Simulation summary

Within PBEsol, Ga3Al5PAs7 (space group R3m) (with the lattice vectors of In3Al5PAs7) is found to have an electron effective mass of 0.05 m_e.